When a surface O atom (bonded to H and Zn, and to Si of the adsorbate; donating an H bond to O; 0.6 Å above the adsorbate-free surface's top heavy atom) beside intact adsorbed SiH2I2 on hydroxyl-terminated wurtzite ZnO(0001) with bridging OH at a surface density of 5.6 nm⁻² (surface coverage 0.92 nm⁻²) is calculated with r2SCAN ΔSCF on r2SCAN+rVV10 geometries (remark: its lab check passed, but had no case like this; the slab has an unscreened polarization field; at best metastable, as a reacted form is lower; a bond of the surface opens), the final-state contribution to the O 1s core-level shift relative to the substrate peak is 1.05 eV.